First-principles data

CSiTa2 [Pmc2_1] | PET-MAD-S 1.6 (machine-learned potential) | softest optical mode frequency at q = 0 (negative if unstable) 92.72 1/cm
LiS3Se5 [P1] | LDA | cell volume per atom 21.6 Å^3/atom
strontium monoxide [P6_3/mmc], same cell size and shape as BaO | HSE06 | calculated minimum direct band gap 3.269 eV [expt.: unstrained SrO (phase not stated): smallest direct gap 5.79 eV (2 K, at X)]
CdPb3S3Se [R3m], same cell size and shape as CdHg3S3Se | SevenNet-0 (machine-learned potential) (remark: doubtful: a control may not isolate what it is meant to, or may not be quite as described; without LO-TO splitting) | top zone-centre optical mode 270 1/cm